First-principles data

TiOs$_2$Ge (space group Fm-3m, #225) | DFT (r2SCAN) | rigidity modulus: 133 GPa | E-modulus: 344 GPa
In$_3$Gd (space group Pm-3m, #221) | DFT (r2SCAN) | rigidity modulus: 31 GPa | E-modulus: 78 GPa
Fe3Ni3Si2 (space group R3m) | DFT (r2SCAN) | rigidity modulus: 63 GPa | E-modulus: 173 GPa
alpha-PbF$_2$ | DFT (r2SCAN) | rigidity modulus: 17 GPa | E-modulus: 46 GPa [experiment: PbF2 (phase not stated): shear modulus 22.4 GPa; PbF2 (β, Fm-3m): Young's modulus 60.6 GPa]
Bi$_4$AuRh (space group Cm, #8) | DFT (r2SCAN) | rigidity modulus: 18 GPa | E-modulus: 48 GPa
PtIrErSi$_2$ (space group P4/nmm, #129) | DFT (PBE) | rigidity modulus: 70 GPa | E-modulus: 186 GPa
hP12-WB$_2$ (space group P6$_3$/mmc, #194) | DFT (r2SCAN) | rigidity modulus: 239.4 GPa | E-modulus: 581 GPa
Cu2ThN2 (space group I41/amd), no spin | r2SCAN+rVV10 | rigidity modulus: 52 GPa | E-modulus: 142 GPa